Crystal & Symmetry & System & Functional & Remark & Formation energy E$_f$ [eV] \\
\hline
cubic Pd$_7$Te & Fm$\bar{3}$m & neutral Pd antisite on the Te site, 32-atom supercell, Te-rich conditions & DFT-PBEsol & - & 0.99 \\
monoclinic ScBa$_2$P$_2$ & C2/c & neutral interstitial N atom, 30-atom simulation cell, with respect to the elemental phases & DFT-PBEsol & - & -1.07 \\
tetragonal InPd$_4$PtGe & P4/mmm & neutral Pd antisite on the Ge site, 28-atom simulation cell, with respect to the elemental phases & PET-OMat-S (machine-learned potential) & - & 3.01 \\
orthorhombic InAuTe$_2$ & Pbcn & neutral interstitial Li atom, 32-atom simulation cell, with respect to the elemental phases & r2SCAN+rVV10+SOC & doubtful: it includes the strain energy of another functional's geometry & -0.65 \\
monoclinic AuI & C2/m & neutral vacant I site, 32-atom supercell, I-rich conditions & rev-vdW-DF2 & doubtful: it includes the strain energy of another functional's geometry & 1.91 \\
Cs$_{2}$TaOCl$_{5}$ & I4mm & neutral Cs vacancy ($\mathrm{V_{Cs}}$), 36-atom cell, from the pure elements & DFT-PBEsol & - & 5.45 \\
CaPdPtGe2 & I-4m2 & neutral Pt vacancy, 25-atom cell, from the pure elements & SevenNet-l3i5 (machine-learned potential) & - & 1.30 \\
rhombohedral ZnRh$_3$La$_2$ & R$\bar{3}$m & neutral Zn antisite on the Rh site, 24-atom simulation cell, with respect to the elemental phases & BLYP & doubtful: it includes the strain energy of another functional's geometry & 0.97 \\
monoclinic Zr$_5$P$_2$Se$_4$ & C2/m & neutral vacant Se site (6-fold site), 33-atom simulation cell, with respect to the elemental phases & rVV10 & - & 4.11 \\
cubic GaCr$_2$Se$_4$ & Fd$\bar{3}$m & neutral interstitial Ar atom, 28-atom simulation cell, with respect to the elemental phases & DFT (r2SCAN) & - & 3.27 \\
K2RuF2Cl4 & C2/m & neutral Ru interstitial, 36-atom cell, from the pure elements & N12 & doubtful: it includes the strain energy of another functional's geometry & 2.78 \\
triclinic GaIn$_4$P$_2$As$_3$ & P1 & neutral vacant As site (site 3 of 3), 30-atom simulation cell, with respect to the elemental phases & DFT (LDA) & doubtful: it includes the strain energy of another functional's geometry & 2.76 \\
trigonal AlIn$_5$N$_2$As$_4$ & P3m1 & neutral vacant In site (site 4 of 5), 36-atom simulation cell, with respect to the elemental phases & PET-OMAD-S (machine-learned potential) & - & 1.56 \\
monoclinic ThK$_4$O$_4$ & C2/m & neutral Th antisite on the K site (4-fold site), 27-atom simulation cell, with respect to the elemental phases & r2SCAN+rVV10 & - & -2.83 \\
Ga7AlN5P3 & Pm & neutral Ga vacancy (site 1 of 7), 32-atom cell, from the pure elements & hybrid DFT (HSE06) & doubtful: it includes the strain energy of another functional's geometry & 4.35 \\
trigonal IrTiSi & P31m & neutral Ti antisite on the Ir site, 27-atom simulation cell, with respect to the elemental phases & r2SCAN+SOC & doubtful: it includes the strain energy of another functional's geometry & 1.11 \\
MgPb3S4 & R-3m & neutral Pb vacancy (site 2 of 2), 32-atom cell, from the pure elements & DFT (r2SCAN) & - & 2.49 \\
triclinic Ga$_2$In$_2$P$_3$Sb & P1 & neutral In antisite on the P site (next to 1 Ga and 3 In), 32-atom simulation cell, with respect to the elemental phases & AM05 & doubtful: it includes the strain energy of another functional's geometry & 2.24 \\
rhombohedral CrRbSe$_2$ & R3m & neutral vacant Se site (site 1 of 2), 28-atom simulation cell, with respect to the elemental phases & DFT-PBEsol & - & 3.03 \\
InGa6AsSb6 & Cm & neutral Sb vacancy (site 3 of 6), 42-atom cell, from the pure elements & PBEsol+D3(BJ) & doubtful: it includes the strain energy of another functional's geometry & 1.43 \\
ordered Ba$_{0.5}$Sr$_{0.5}$SeO$_{3}$ & R$\bar{3}$ & neutral interstitial H atom, 30-atom cell, from the pure elements & SevenNet-l3i5 (machine-learned potential) & - & 0.37 \\
trigonal Zr$_3$S$_4$Se$_2$ & P$\bar{3}$m1 & neutral vacant Zr site (next to 6 S), 36-atom simulation cell, with respect to the elemental phases & rVV10 & doubtful & 8.62 \\
Hf3Sn2S5Se5 & P3m1 & neutral S-on-Sn antisite (site 2 of 2), 45-atom cell, from the pure elements & rVV10 & - & 2.03 \\
trigonal MoSrF$_6$ & P312 & neutral native F interstitial, 24-atom simulation cell, with respect to the elemental phases & DFT (r2SCAN) & - & -2.89 \\
Re2SeTe3 & P-1 & neutral Te interstitial, 36-atom cell, from the pure elements & DFT (r2SCAN) & doubtful: it includes the strain energy of another functional's geometry & 3.17 \\
hexagonal CdO & P6$_3$mc & neutral vacant Cd site (site 1 of 2), 32-atom supercell, O-rich conditions & MACE-MPA-0 (machine-learned potential) & - & 2.11 \\
tetragonal Pb$_2$CsF$_5$ & I4/mmm & neutral vacant F site (2-fold site), 32-atom simulation cell, with respect to the elemental phases & DFT (r2SCAN) & - & 5.27 \\
monoclinic Al$_7$Ag$_2$CaSr$_2$ & C2/m & neutral vacant Sr site, 36-atom simulation cell, with respect to the elemental phases & SevenNet-0 (machine-learned potential) & - & 1.20 \\
orthorhombic ordered CdS$_{0.25}$Se$_{0.75}$ & Pmm2 & neutral vacant Cd site (next to 2 S and 2 Se), 32-atom simulation cell, with respect to the elemental phases & hybrid DFT (HSE06) & doubtful: it includes the strain energy of another functional's geometry & 4.77 \\
Fe3Pt2Ni3 & P4mm & neutral H interstitial, 32-atom cell, from the pure elements & PET-OMat-S (machine-learned potential) & - & 0.05 \\
tetragonal Mo$_2$W$_5$Nb & I4/mmm & neutral vacant W site (next to 8 W), 32-atom simulation cell, with respect to the elemental phases & MACE-MPA-0 (machine-learned potential) & - & 4.01 \\
tetragonal SnAu$_2$Ti & P4/mmm & neutral vacant Sn site, 32-atom simulation cell, with respect to the elemental phases & OFR2 & doubtful: it includes the strain energy of another functional's geometry & 1.91 \\